{"compound": "Ba₂Sb", "space_group": "I4/mmm, #139", "method": "r2SCAN+rVV10", "energy of formation [eV per atom]": -1.10}
{"compound": "GeW2O6", "space_group": "C2/c", "method": "r²SCAN", "energy of formation [eV per atom]": -1.95}
{"compound": "Ti₁₈Ga₂₂N₉", "space_group": "C2/m, #12", "system": "nonmagnetic calculation", "method": "r²SCAN", "energy of formation [eV per atom]": -0.95}
{"compound": "BaMo2O6", "space_group": "P212121", "method": "r²SCAN", "energy of formation [eV per atom]": -2.42}
{"compound": "Sr2Sc2Te5", "space_group": "Pnma", "method": "r²SCAN", "energy of formation [eV per atom]": -1.63}
{"compound": "Ca₃ScAlSb₄", "space_group": "R3c, #161", "method": "r²SCAN", "energy of formation [eV per atom]": -0.94}
{"compound": "CrS2", "space_group": "I-42d", "method": "r2SCAN+rVV10", "energy of formation [eV per atom]": -0.48}
{"compound": "Cu₃Fe₂W₂O₁₂", "space_group": "Pn3̄, #201", "method": "r2SCAN+U", "energy of formation [eV per atom]": -1.61}
{"compound": "HgNiTi2O6", "space_group": "R-3", "method": "r2SCAN+U", "energy of formation [eV per atom]": -2.28}
{"compound": "WMo₂N₆", "space_group": "P1, #1", "method": "r²SCAN", "energy of formation [eV per atom]": -0.35}
{"compound": "La₂MoO₅", "space_group": "Pnma, #62", "method": "r²SCAN", "energy of formation [eV per atom]": -3.08}
{"compound": "Ti4MnIn3", "space_group": "P4/mmm", "method": "r²SCAN", "energy of formation [eV per atom]": -0.23}